V_O in TiN(001)/a-HfO2/TiN(001) with 5.2 additional O/nm² (in amorphous HfO2, 7.8 Å from the outermost electrode layer at interface 1, site with 4 Hf nearest neighbours, areal density 8.6×10¹³ cm⁻²) was studied in LAK (remark: one site in one model; the defect moves or rebonds away from this site; includes another atom's leaving its site), where its q at EF of the electrode equals 2 e and its Bader electrons gained by the electrode from the defect equals 0.64.

Within HSE, La on Zr's site in a stack of monoclinic ZrO2(010) between TiN(001) electrodes (10.7 Å from the electrode's outer plane at interface 2, in the monoclinic ZrO2, at a site bonded to 7 O, 9.2×10¹³ per cm²) (remark: one site in one model) is found to have a q at EF of the electrode of -1 e, a Bader electrons gained by the electrode from the defect of -0.37, a La–O bond length, the shortest bond of the La atom of 2.28 Å and a Bader charge on La of 2.18 e.